First-principles data

formula  space group  system  functional  remark  result
SnPS3  R-3, no. 148  two-dimensional crystal, 1-layer slab  DFT (LDA)  -  calculated VBM–CBM gap 1.61 eV
VNi2  -  (001) film, about 8 Å thick  DFT-PBE  -  density of states within about 0.2 eV of the Fermi energy 1.411 states/eV per atom
L12 TiZn3  Pm-3m  Zr substituting for Ti, 12.5% Zr  DFT-PBEsol  -  density of states within about 0.4 eV of the Fermi energy 0.704 states/eV per atom
AlCu3  Pmmn, no. 59  (100) surface, film 8.3 angstroms in thickness  DFT-PBEsol  -  density of states within about 0.2 eV of the Fermi energy 0.390 states/eV per atom
PtIrGe2  Pmn21, no. 31  -  PET-MAD-S 1.6 (machine-learned potential)  -  formation energy per atom -0.42 eV atom⁻¹
SnNbS4  C2/m, no. 12  two-dimensional crystal, 1-layer slab  DFT (LDA)  doubtful: it includes the strain energy of another functional's geometry  formation energy per atom -0.71 eV atom⁻¹
RbC8 (rubidium graphite)  P6/mmm, no. 191  -  DFT (LDA)  -  mean atomic volume 13.0 A^3/atom
NiCo2Si6  P-3m1, no. 164  -  rSCAN  -  density of states within about 0.4 eV of the Fermi energy 0.213 states/eV per atom
cubic perovskite rubidium magnesium trifluoride  -  neutral vacant Mg site (Va_{Mg}), simulation box of 40 atoms  PBE+D3(BJ)  -  total spin magnetic moment of the cell 1.982 Bohr magnetons; max. atomic spin moment ms 0.191 Bohr magnetons
MoW2Ge2Si4  Fmm2, no. 42  (100) surface, film 4.6 angstroms in thickness  r²SCAN+SOC  -  electron work function 4.71 eV
CdI2-type magnesium dibromide  P-3m1, no. 164  substitutional In impurity at the Mg site (In_{Mg}), -0.5% equibiaxial strain parallel to (0001), In doping level 11.1%  PBE+D3(BJ)  doubtful  total spin magnetic moment of the cell 0.481 Bohr magnetons; max. atomic spin moment ms 0.175 Bohr magnetons
orthorhombic barium dichloride  -  (001) surface, film 4.7 angstroms in thickness  HSE06@PBE  -  calculated VBM–CBM gap 7.13 eV
BiSbTe3  P2/m, no. 10  two-dimensional crystal, 1-layer slab  DFT-HSE06  -  calculated smallest direct gap 1.372 eV
LaB6 (lanthanum hexaboride)  Pm-3m, no. 221  (110) surface, film 8.8 angstroms in thickness  AM05  -  density of states within about 0.2 eV of the Fermi energy 0.302 states/eV per atom
Sn3Si3Ge10  Imm2, no. 44  neutral interstitial H (H_{i}), simulation box of 32 atoms  DFT-PBE  -  calculated occupied-unoccupied gap 0.000 eV
ZnAgTi2  P4/mmm, no. 123  (110) surface, film 8.0 angstroms in thickness  MACE-MPA-0 (machine-learned potential)  -  surface energy σ 1.45 J/m²
Al2NiRu  P4/mmm, no. 123  (110) surface, film 8.4 angstroms in thickness  DFT-PBE  -  electron work function 4.80 eV
AlInPAs  R3m, no. 160  neutral interstitial P (P_{i}), -1.5% biaxial strain in the (0001) plane of the ordered structure, 28-atom supercell, referenced to the pure elements  DFT-PBEsol  -  E_f 2.25 eV
Sn5Ge3Si2  Cm, no. 8  -  DFT-PBEsol  -  density of states within about 0.4 eV of the Fermi energy 0.136 states/eV per atom
Li2Sb2SeS3  Pm, no. 6  -  PW91  doubtful: the cell and its end members may not have kept one structure  mixing enthalpy with respect to P21/m LiSbS2 and P21/m LiSbSe2 10.67 meV per atom
NiIBr  R3m, no. 160  two-dimensional crystal, 1-layer slab  rev-vdW-DF2  -  average nearest-neighbor distance ⟨dNN⟩ 2.615 Å; thickness t measured between outermost atomic centres 2.919 Å; cell parameter a 3.791 Å
CdSiCS  P3m1, no. 156  -  DFT-PBEsol  -  mean atomic volume 15.5 A^3/atom
wurtzite aluminium nitride  P63mc, no. 186  neutral interstitial H (H_{i}), simulation box of 36 atoms  r²SCAN+D3(BJ)-ATM  -  total spin magnetic moment of the cell 1 Bohr magnetons; max. atomic spin moment ms 0.470 Bohr magnetons
SrNaAs  P-62m, no. 189  (10-10) surface, film 6.7 angstroms in thickness  PW91  -  VBM depth below vacuum 2.95 eV